* isolated Pd adatom on H-passivated Si(111) with one H per top-layer Si atom: transition-state theory on r²SCAN+rVV10 (remark: this method missed its lab check on barriers; the adatom is metastable, as it's lower once it enters or rearranges the surface; it lies within the top layers, so is no ordinary adatom; the saddle lies beneath the surface) rate constant k$_{hop}$(25 °C) per path, easiest direction 3.1e+09 s⁻¹, rate constant k$_{hop}$(100 °C) per path, easiest direction 1.2e+10 s⁻¹, rate constant k$_{hop}$(250 °C) per path, easiest direction 5.4e+10 s⁻¹
* single Cl adatom on clean TaC(100): transition-state theory on rev-vdW-DF2 with r²SCAN+rVV10's prefactor (remark: the same calculation in r2SCAN+rVV10 missed its lab check on barriers) rate constant k$_{hop}$(25 °C) per path, easiest direction 36000 s⁻¹, rate constant k$_{hop}$(100 °C) per path, easiest direction 1.4e+06 s⁻¹, rate constant k$_{hop}$(250 °C) per path, easiest direction 8.9e+07 s⁻¹, rate constant k$_{hop}$(400 °C) per path, easiest direction 8.9e+08 s⁻¹